Simulation summary

Task: estimate the r2SCAN result for NbCr2C2 (R-3m) (+0.75% uniaxial strain along [1-100]).
Answer: cell volume per atom 11 Å3/atom

Q: What does HSE06 give for cubic In₄Ni₄Bi₃Sb (P4̄3m)?
A: The calculated band-gap energy is 0.0 eV.

Q: What does SCAN+rVV10 give for orthorhombic MgHg₂Cd₂S₅ (Imm2)?
A: The calculated smallest valence-to-conduction band gap at the same k-point is 0.859 eV.

Q: What does PBEsol give for rhombohedral ZrRuSi₂ (R3̄m)?
A: The mean density of states in a window of roughly ±0.2 eV centred on EF is 0.420 states/eV per atom, the average Fermi velocity is 4.352 10⁵ m/s, the G_VRH is 77.47 GPa, the Young's modulus (Voigt–Reuss–Hill average) is 202.8 GPa, the elastic stiffness coefficient c11 is 325.5 GPa and the elastic stiffness coefficient c12 is 170.6 GPa.